Computed values

According to ωB97M-V//ωB97X-D3(BJ), the gas-phase ion-pair formation e⁻ + ZrF2(NMe2) → ZrF(NMe2)⁺ + F⁻ + e⁻ (remark: not checked against measurements) has a thermochemical threshold energy at 0 K of 9.73 eV.